DFT results

| compound | symmetry | case | method | result |
|---|---|---|---|---|
| Pd₈GaTe₂ | P1̄ | - | HSE06 hybrid DFT | electronic density of states near the Fermi level (within about 0.4 eV) 0.311 states/eV per atom |
| theta-Al₂O₃ | - | Cr_Al center (6-fold site), 1 in every 12 substituted | PBEsol+DMFT | largest long-lived d-shell local moment in the paramagnetic state 2.947 μ_B; instantaneous d-shell moment (maximum over sites) 3.076 μ_B |